Computed values

[rev-vdW-DF2] Mo(110) (clean surface), ordered monolayer of the carboxylic acid C13H23F3O2 (R-COOH → RCOO* + ½ H2, R = 12,12,12-trifluorododecyl) (remark: this kind of calculation missed its lab check; at one density or more, a carboxylate has bent over, and binds through its carbon too): most stable coverage by energy per molecule (among 3.58, 4.09 and 4.77) = 3.58 molecules/nm²
[rev-vdW-DF2] bare α-Al2O3(0001) slab, ordered monolayer of the amine C18H39N (R-NH2 → RNH2*, R = octadecyl) (remark: this kind of calculation missed its lab check): most stable coverage by energy per molecule (among 2.56, 3.41 and 5.11) = 2.56 molecules/nm²
[r²SCAN+rVV10 on rev-vdW-DF2 geometries] unmodified HfO2(-111) in the monoclinic phase, ordered monolayer of the sulfonic acid C10H5F17O3S (R-SO3H → RSO3* + H*, R = 1H,1H,2H,2H-perfluorodecyl, H* on a surface anion) (remark: this kind of calculation missed its lab check): surface coverage giving the lowest energy per molecule, out of 2.29 and 3.44 = 2.29 molecules/nm²
[r²SCAN+rVV10 on rev-vdW-DF2 geometries] Ru(0001) (clean surface), ordered monolayer of the phosphonic acid C12H11O3P (R-PO(OH)2 → RPO3H* + ½ H2, R = biphenyl-4-yl) (remark: this kind of calculation missed its lab check): most stable coverage by energy per molecule (among 3.17, 3.97 and 4.54) = 3.97 molecules/nm²
[r²SCAN+rVV10 on rev-vdW-DF2 geometries] Cu(100) (clean surface), ordered monolayer of the carboxylic acid C13H26O2 (R-COOH → RCOO* + ½ H2, R = dodecyl) (remark: this kind of calculation missed its lab check): most stable coverage by energy per molecule (among 3.94, 4.51 and 5.26) = 3.94 molecules/nm²
[BEEF-vdW on rev-vdW-DF2 geometries] clean (100) facet of TiN, ordered monolayer of the amine C18H39N (R-NH2 → RNH2*, R = octadecyl) (remark: this kind of calculation missed its lab check): most stable coverage by energy per molecule (among 3.2, 3.74 and 4.48) = 4.48 molecules/nm²
[r²SCAN+rVV10 on rev-vdW-DF2 geometries] W(110) (clean surface), ordered monolayer of the thiol C7H8S (R-SH → RS* + ½ H2, R = benzyl) (remark: this kind of calculation missed its lab check): most stable coverage by energy per molecule (among 3.54, 4.04 and 4.72) = 3.54 molecules/nm²
[rev-vdW-DF2] bare Ir(111), ordered monolayer of the thiol C12H26S (R-SH → RS* + ½ H2, R = dodecyl) (remark: this kind of calculation missed its lab check): most stable coverage by energy per molecule (among 3.93, 4.49 and 5.24) = 3.93 molecules/nm²
[rev-vdW-DF2] H-passivated Si(100)-2×1 surface with H–Si–Si–H dimers, ordered monolayer of the alkene C12H7F17 (Si-H* + R-CH=CH2 → Si-CH2CH2R*, R = 1H,1H,2H,2H-perfluorodecyl) (remark: this kind of calculation missed its lab check): surface coverage giving the lowest energy per molecule, out of 2.26 and 3.38 = 3.38 molecules/nm²
[optB88-vdW on rev-vdW-DF2 geometries] α-quartz SiO2(0001) with 9.7 geminal silanols per nm², ordered monolayer of the silanetriol C12H28O3Si (O-H* + R-Si(OH)3 → O-Si(OH)2R* + H2O, R = dodecyl) (remark: this kind of calculation missed its lab check; the silanes aren't cross-linked; at one density or more, includes a rearrangement of the surface): surface coverage giving the lowest energy per molecule, out of 3.25 and 4.87 = 4.87 molecules/nm²
[r²SCAN+rVV10 on rev-vdW-DF2 geometries] clean TiO2 anatase (101), ordered monolayer of the thiol C2H6S (R-SH → RS* + H*, R = ethyl, H* on a surface anion) (remark: this kind of calculation missed its lab check; at one density or more, protons moved, so the layer isn't quite the equation's product): most stable coverage by energy per molecule (among 2.58, 3.45 and 5.17) = 2.58 molecules/nm²
[rev-vdW-DF2] Ta(110) (clean surface), ordered monolayer of the carboxylic acid C13H26O2 (R-COOH → RCOO* + ½ H2, R = dodecyl) (remark: this kind of calculation missed its lab check; at one density or more, a carboxylate has bent over, and binds through its carbon too): most stable coverage by energy per molecule (among 3.72, 4.35 and 5.21) = 3.72 molecules/nm²
[rev-vdW-DF2] Co(0001) (clean surface), ordered monolayer of the alkyne C14H26 (R-C≡CH → RCC* + ½ H2, R = dodecyl) (remark: this kind of calculation missed its lab check): most stable coverage by energy per molecule (among 3.81, 4.76 and 5.44) = 4.76 molecules/nm²
[rev-vdW-DF2] unmodified WO3(001) in the monoclinic phase, ordered monolayer of the alcohol C18H38O (R-OH → RO* + H*, R = octadecyl, H* on a surface anion) (remark: this kind of calculation missed its lab check; at one density or more, protons moved, so the layer isn't quite the equation's product): surface coverage giving the lowest energy per molecule, out of 1.84 and 3.69 = 3.69 molecules/nm²
[r²SCAN+rVV10 on rev-vdW-DF2 geometries] bare wurtzite ZnO(10-10), ordered monolayer of the thiol C10H5F17S (R-SH → RS* + H*, R = 1H,1H,2H,2H-perfluorodecyl, H* on a surface anion) (remark: this kind of calculation missed its lab check): most stable coverage by energy per molecule (among 1.99, 2.39 and 2.98) = 2.39 molecules/nm²
[BEEF-vdW on rev-vdW-DF2 geometries] (0001) face of beta-Si3N4 covered with 6.0 OH and 6.0 NH per nm², ordered monolayer of the silanetriol C11H26O4Si (O-H* + R-Si(OH)3 → O-Si(OH)2R* + H2O, R = 11-hydroxyundecyl) (remark: this kind of calculation missed its lab check; the silanes aren't cross-linked): surface coverage giving the lowest energy per molecule, out of 2 and 4 = 2.00 molecules/nm²